Computed values

Formula & Symmetry & Method & Remark & Energy relative to the Cmcm structure [meV/atom] \\
\hline
ZrSi & Pm$\bar{3}$m & LAK & doubtful: it includes the strain energy of another functional's geometry & 719.5 \\